DFT results

HSE06 predicts that CdHg3Zn2S6 in P3m1 (remark: doubtful: it includes the strain energy of another functional's geometry) has a formation energy of -0.52 eV per atom.

r2SCAN predicts that Fr2RuF6 in P-3m1 (remark: doubtful: the run may have ended in a false, metastable or unconverged electronic or spin state) has a density of states within about 0.4 eV of the Fermi level of 0.343 states/eV per atom.

r2SCAN+D4 predicts that a neutral Cl monovacancy (V_Cl) in Na2H4AlO4Cl in P4/nmm (calculated in a cell of 48 atoms) has a net spin moment of the cell of 1 μB and a largest spin moment on one atom of 0.019 μB.

r2SCAN gives TaVPd6 in P4/mmm (remark: doubtful: the average over energy may be far from the value at the Fermi level itself, and can even change the other way) a spin polarisation near the Fermi level of 83.84 %.

MEAM (force field) gives Co3Cu in P4/mmm a volume of 11.3 Å³ per atom.

As measured, undoped SiC (2H, P63mc) has a band gap of 3.3 eV. HSE06 gives substitutional Pb on the Si site (Pb_Si) in 2H-SiC (2.78% Pb-doped) a calculated widest gap near the Fermi level of 3.128 eV and a calculated gap between filled and empty levels of 3.128 eV.

r2SCAN gives the (1 0 1) facet of Zr2N2O in I4/mmm (slab thickness = 11.3 Å) an ionization energy of 5.06 eV.

r2SCAN+D3(BJ)-ATM predicts that a neutral O monovacancy (V_O) in SrLa2AlO in P4/mmm (calculated in a cell of 30 atoms) has a density of states within about 0.4 eV of the Fermi level of 0.584 states/eV per atom.

HSE06 gives the (0 1 0) facet of lithium azide (LiN3) (slab thickness = 11.5 Å) a calculated band gap of 5.15 eV.

v2-sregTM gives Hf2N in P-3m1 a calculated band gap of 0.00 eV.

HISS gives the (0 0 1) facet of Sc2Te3 in Fddd (slab thickness = 18.2 Å) a calculated smallest direct gap of 1.351 eV.

r2SCAN predicts that MnFe2PtNi12 in I4/mmm has a density of states within about 0.4 eV of the Fermi level of 0.722 states/eV per atom, a spin polarisation near the Fermi level of -57.91 % and a largest spin moment on one atom of 3.782 μB.

r2SCAN+rVV10 predicts that substitutional Fe on the Mn site (Fe_Mn) in MnAu3Cu4 in Pmma (1/4 substitution) (remark: doubtful: it includes the strain energy of another functional's geometry) has a substitution energy of 0.96 eV.

N12 gives the (1 0 1) facet of Ti4Rh5Al in P4/mmm (slab thickness = 11.5 Å) a work function of 3.48 eV.

mBEEF predicts that the (001) surface of CsAgCl2 in P4/nmm (9.7 Å film) has an ionization energy of 5.55 eV.

HSE06 gives MgZn3C4N8 in R-3m a hole mass (harmonic mean over directions) of 0.682 m_e and an energy of mixing from MgCN2 and ZnCN2 in the R-3m structure of 0.224 meV/atom.

PBEsol predicts that a (100) film of HfPd2Cu (about 8 Å thick ({110} on the underlying tetragonal axes), with Li for the outermost Cu) has a work function of 3.98 eV.

r2SCAN+D3(BJ)-ATM predicts that an atomically thin sheet of ordered WSe1.5Te0.5 in P2/m (layer count 2) has a hole mass (harmonic mean over directions) of 1.067 m_e.

optB88-vdW predicts that substitutional Zn on the Cu site (Zn_Cu) in La2Cu2O5 in Pbam (1/8 substitution) has a density of states within about 0.4 eV of the Fermi level of 0.228 states/eV per atom.

r2SCAN predicts that the (10-10) facet of Nb2Ni3Si Laves phase (slab thickness = 12.5 Å) has a mean distance to the nearest neighbour of 2.439 Å, a distance between the film's outermost nuclei of 11.01 Å and a shortest distance between two atoms of 2.310 Å.

Experiment gives TlCl (Pm-3m) a smallest direct gap of 3.42 eV. sX-LDA gives TlCl in Fm-3m a calculated smallest direct gap of 2.785 eV.

r2SCAN+D3(BJ)-ATM gives substitutional Se on the Cl site (Se_Cl) in Rb4AuI2Cl in P2/m (1/4 substitution) a net spin moment of the cell of 1 μB and a largest spin moment on one atom of 0.840 μB.

r2SCAN gives La6NiSn2 in P31m (remark: doubtful: the cell's symmetry or starting geometry may have kept it from a lower structure) a density of states within about 0.4 eV of the Fermi level of 1.085 states/eV per atom.

rev-vdW-DF2 predicts that Bi6Se2S4Te3 in Cm has a formation energy of -0.37 eV per atom.

vdW-DF2 gives substitutional Pb on the In site (Pb_In) (next to 4 As) in In5NAs4 in I-4 (1/20 substitution) (remark: doubtful) a substitution energy of 0.71 eV.

r2SCAN predicts that the (11-20) surface of LaNiO6I in P312 (10.4 Å film) has a surface energy of 1.19 J/m².

EAM (force field) gives PtAu3Pd2Cu6 in I4mm (remark: doubtful: it relaxed to a cell whose proportions differ from the given one's by over 8%) a bulk modulus of 142 GPa.

HSE06 predicts that the (0 0 1) facet of WPd4 in I4/m (slab thickness = 5.7 Å) has a work function of 4.55 eV.

HSE06 predicts that a neutral Nb-on-Ru antisite (4-fold site) in Nb3Ru5B2 in P4/mbm (40-atom cell) has a density of states within about 0.4 eV of the Fermi level of 0.245 states/eV per atom.

PBEsol predicts that Ti6Al2O in P-3m1 has a volume of 14.7 Å³ per atom.

PBEsol gives NaLaTl2I6 in R3 an elastic constant C13 of 11.30 GPa, an elastic constant C33 of 14.29 GPa, an elastic constant C44 of 4.63 GPa and a Poisson's ratio (Hill average) of 0.389.

SevenNet-0 (machine-learned potential) gives substitutional Pb on the Al site (Pb_Al) (11-fold site) in delta-Pd2Al3 (1/27 substitution) a substitution energy of 1.69 eV.